DFT results

Ni3 Pd13 Te2 in P4/mmm; DFT (r2SCAN); cell volume per atom 16.0 Å³ per atom
Al1 Co4 La1(131) surface in Cmmm; DFT (r2SCAN); vacuum work function 3.58 eV
Pt1 Se2 Sr1 in Cmcm; DFT (r2SCAN); density 6.93 g/cm3; energy above the lowest-energy combination of other phases 158 meV/atom; cohesion energy 4.36 eV per atom
Nb4O5 in P42/nmc, (201) surface; DFT (r2SCAN); surface energy 1.51 J m⁻²
KSrGeNbO6 in P63/mmc; DFT (r2SCAN); formation energy -2.60 eV per atom
Pd1 Sc1 Te3 in P-31c; r²SCAN+rVV10; formation energy -0.76 eV per atom
NaMn6O8(PO4) in I41/acd; hybrid DFT (HSE06); largest atomic magnetic moment 3.39 μ_B; magnetic polarization J 1.35 T; ferromagnetic stabilization energy relative to the lowest competing magnetic order 13 meV per magnetic atom
Al1 Ga1 Ni2 S5 in P3m1; r²SCAN+rVV10; density 3.83 g/cm3; energy above the lowest-energy combination of other phases 8 meV/atom; cohesion energy 4.36 eV per atom